CH$_3$CH$_2$OH* dissociation to CH$_2$CH$_2$OH* + H* on C$_6$H$_6$/Mo(110) with 1.7 C$_6$H$_6$ species/nm², 1.75 nm² surface supercell
functional: harmonic transition-state theory on r2SCAN+rVV10//rev-vdW-DF2
remark: the same calculation in rev-vdW-DF2 missed its lab check on clean surfaces' barriers; any barrier to entering the layer is left out
decadic logarithm of the reactive sticking coefficient at 300 °C in the absence of blocking by the layer: -2.2

(101) surface of α-cristobalite SiO$_2$ with a single-silanol density of 4.9 nm⁻², Ru atom (in C7H9O3Ru; bonded to 3 C, and to 2 O of the surface) of the adsorbed product of the step O-Ru(EtCp)* + O3 → O-Ru(EtCpO3)* (earlier: Ru(EtCp)(dmpd) binds at O-H and loses dmpd as Hdmpd; dmpd = 2,4-dimethylpentadienyl), 0.61 nm⁻² coverage
functional: PBEsol ΔSCF on r2SCAN+rVV10 geometries
remark: its lab check passed, but had no case like this; its calibration, in a metal, may not carry over; the product may have lower forms; about the mean of a spin-split line; less sure for a transition metal in a compound
Ru 3d5/2 binding energy (referenced to the vacuum level of the adsorbate-free surface, calibrated to one measured line): 286.36 eV